DFT results

Crystal, Case, Theory, Remark, "Base-10 logarithm of the reaction probability per incident gas molecule at 300 °C, if not blocked by the layer"
reaction Ir(EtCp)(chd)* → Ir(chd)* + (EtCp)* on Ir(111) precovered with 3.7 NH per nm², "1.61 nm² cell, chd: 1,3-cyclohexadiene", harmonic transition-state theory on r2SCAN+rVV10//rev-vdW-DF2, "the same calculation in rev-vdW-DF2 missed its lab check on clean surfaces' barriers; the layer has a lower arrangement that the search missed; the search may have missed a lower arrangement of the layer; any barrier to entering the layer is left out; DFT didn't follow the whole path; the saddle is mainly another motion than the bond's breaking; may be too fast, as any rise to the separated fragments isn't counted", -2.7
HCOOH* dissociation to HCOO* and H* on the Mo(321) surface at a Cp precoverage of 2.4 nm⁻², surface cell area 1.67 nm², harmonic transition-state theory on optB88-vdW//rev-vdW-DF2, the same calculation in rev-vdW-DF2 missed its lab check on clean surfaces' barriers; the layer has a lower arrangement that the search missed; any barrier to entering the layer is left out, 0.0
the reaction HCOOH* → HCOO* + H* on Ru(10-15) precovered with 5.9 C2H5 per nm², 1.35 nm² cell, harmonic transition-state theory on rev-vdW-DF2, "this method missed its lab check on clean surfaces' barriers; the layer has a lower arrangement that the search missed; the layer rearranges into a higher form than its reference, and a lower one may exist; the search may have missed a lower arrangement of the layer; any barrier to entering the layer is left out", -0.7
CH3OH(ads) → CH2OH(ads) + H(ads) on Rh(211) at a CH2CHCH2 precoverage of 2.8 nm⁻², surface cell area 1.07 nm², harmonic transition-state theory on rev-vdW-DF2, this method missed its lab check on clean surfaces' barriers; any barrier to entering the layer is left out, -4.2